First-principles data

r2SCAN meta-GGA predicts that Ca2Rh2Ga3Sn [Cm] has an unscreened plasma energy of the conduction electrons of 4.69 eV, a minimum Drude plasma frequency over polarization directions of 3.41 eV, an energy of the lowest-lying plasmon of 13.57 eV, a plasmonic quality factor −ε_1/ε_2 at 633 nm of 0.39, a total solar absorptance of an opaque surface of 40 % and a VLT (10 nm film) of 38 %.
r2SCAN meta-GGA predicts that LaNi₂In₂ [C2/m] has an unscreened plasma energy of the conduction electrons of 4.03 eV, a minimum Drude plasma frequency over polarization directions of 3.72 eV, an energy of the lowest-lying plasmon of 12.09 eV, a plasmonic quality factor −ε_1/ε_2 at 633 nm of 0.05, a total solar absorptance of an opaque surface of 43 % and a VLT (10 nm film) of 28 %.
r2SCAN meta-GGA gives Sr₂Pd₅Ag₁₂ [R3̄m] an unscreened plasma energy of the conduction electrons of 4.52 eV, a minimum Drude plasma frequency over polarization directions of 4.14 eV, an energy of the lowest-lying plasmon of 6.82 eV, a plasmonic quality factor −ε_1/ε_2 at 633 nm of 0.68, a total solar absorptance of an opaque surface of 34 % and a VLT (10 nm film) of 39 %.
r2SCAN meta-GGA predicts that YAg6Al6 [Immm] has an unscreened plasma energy of the conduction electrons of 4.02 eV, a minimum Drude plasma frequency over polarization directions of 3.64 eV, an energy of the lowest-lying plasmon of 12.26 eV, a plasmonic quality factor −ε_1/ε_2 at 633 nm of 0.31, a total solar absorptance of an opaque surface of 33 % and a VLT (10 nm film) of 17 %.
r2SCAN meta-GGA predicts that ScNi₃Ge₂ [P6/mmm] has an unscreened plasma energy of the conduction electrons of 4.50 eV, a minimum Drude plasma frequency over polarization directions of 3.29 eV, an energy of the lowest-lying plasmon of 17.85 eV, a total solar absorptance of an opaque surface of 46 %, a VLT (10 nm film) of 28 % and a width of the photon-energy range with hyperbolic dispersion of 0.00 eV.
r2SCAN meta-GGA gives TiTaC [C2/m] an unscreened plasma energy of the conduction electrons of 4.17 eV, a minimum Drude plasma frequency over polarization directions of 3.36 eV, an energy of the lowest-lying plasmon of 21.56 eV, a total solar absorptance of an opaque surface of 51 %, a VLT (10 nm film) of 27 % and a width of the photon-energy range with hyperbolic dispersion of 0.00 eV.
r2SCAN meta-GGA gives Hf4Ru3Zn [Pmmm] an unscreened plasma energy of the conduction electrons of 3.36 eV, a minimum Drude plasma frequency over polarization directions of 2.80 eV, an energy of the lowest-lying plasmon of 15.49 eV, a total solar absorptance of an opaque surface of 45 %, a VLT (10 nm film) of 21 % and a width of the photon-energy range with hyperbolic dispersion of 0.00 eV.
r2SCAN meta-GGA predicts that Pd3Au2Bi [P-3m1] has an unscreened plasma energy of the conduction electrons of 5.33 eV, a minimum Drude plasma frequency over polarization directions of 4.83 eV, a plasmonic quality factor −ε_1/ε_2 at 633 nm of 0.03, a total solar absorptance of an opaque surface of 38 %, a VLT (10 nm film) of 23 % and a width of the photon-energy range with hyperbolic dispersion of 0.00 eV.
r2SCAN meta-GGA gives Ta4Ru5Rh [C2/m] an unscreened plasma energy of the conduction electrons of 3.16 eV, a minimum Drude plasma frequency over polarization directions of 2.17 eV, a total solar absorptance of an opaque surface of 43 %, a VLT (10 nm film) of 12 %, a width of the photon-energy range with hyperbolic dispersion of 0.00 eV and an average imaginary part of the interband relative permittivity (800–2500 nm) of 34.
r2SCAN meta-GGA predicts that BaIn₂Al₂ [I4/mmm] has an unscreened plasma energy of the conduction electrons of 4.07 eV, a minimum Drude plasma frequency over polarization directions of 2.44 eV, an energy of the lowest-lying plasmon of 11.09 eV, a total solar absorptance of an opaque surface of 38 %, a VLT (10 nm film) of 15 % and a width of the photon-energy range with hyperbolic dispersion of 0.08 eV.
r2SCAN meta-GGA predicts that Ca₂ZnGa₇ [P4̄m2] has an unscreened plasma energy of the conduction electrons of 5.13 eV, a minimum Drude plasma frequency over polarization directions of 2.59 eV, an energy of the lowest-lying plasmon of 13.34 eV, a total solar absorptance of an opaque surface of 39 %, a VLT (10 nm film) of 13 % and a width of the photon-energy range with hyperbolic dispersion of 0.27 eV.
r2SCAN meta-GGA predicts that Ni₂Rh [Immm] has an unscreened plasma energy of the conduction electrons of 6.11 eV, a minimum Drude plasma frequency over polarization directions of 5.54 eV, a plasmonic quality factor −ε_1/ε_2 at 633 nm of 0.57, a total solar absorptance of an opaque surface of 26 %, a VLT (10 nm film) of 15 % and a width of the photon-energy range with hyperbolic dispersion of 0.00 eV.
r2SCAN meta-GGA predicts that HfNiIrIn [F4̄3m] has an unscreened plasma energy of the conduction electrons of 1.84 eV, an energy of the lowest-lying plasmon of 14.11 eV, a total solar absorptance of an opaque surface of 48 %, a VLT (10 nm film) of 36 % and an average imaginary part of the interband relative permittivity (800–2500 nm) of 53.
r2SCAN meta-GGA predicts that Sr₂MgPd₃Ge₄ [P4̄m2] has an unscreened plasma energy of the conduction electrons of 4.80 eV, a minimum Drude plasma frequency over polarization directions of 3.47 eV, an energy of the lowest-lying plasmon of 12.99 eV, a plasmonic quality factor −ε_1/ε_2 at 633 nm of 0.93, a total solar absorptance of an opaque surface of 35 % and a VLT (10 nm film) of 46 %.
r2SCAN meta-GGA predicts that La₂CdIn [Fm3̄m] has an unscreened plasma energy of the conduction electrons of 2.61 eV, an energy of the lowest-lying plasmon of 11.29 eV, a plasmonic quality factor −ε_1/ε_2 at 633 nm of 0.09, a total solar absorptance of an opaque surface of 41 %, a VLT (10 nm film) of 22 % and an average imaginary part of the interband relative permittivity (800–2500 nm) of 38.
r2SCAN meta-GGA gives Mo2FeB2 [Immm] an unscreened plasma energy of the conduction electrons of 3.34 eV, a plasmonic quality factor −ε_1/ε_2 at 633 nm of 0.03, a total solar absorptance of an opaque surface of 40 %, a VLT (10 nm film) of 19 % and an average imaginary part of the interband relative permittivity (800–2500 nm) of 48.